Calculated properties

B3LYP-D4/C-PCM with 12 explicit outer waters predicts that [Ta(C₃H₂O₄)(C₃H₃O₄)(OH)₃]⁻(aq) (octahedral, singlet, ligand bound by 3 carboxyl O, protonated at carboxyl O; ligand, in any protonation state: malonate) has an average Ta–O bond distance for coordinated carboxy groups of 2.098 Å, an average Ta–O(hydroxide) bond length of 1.916 Å, a number of hydrogen bonds donated to outer-sphere water molecules of 3 and a number of hydrogen bonds accepted from outer-sphere water molecules of 8.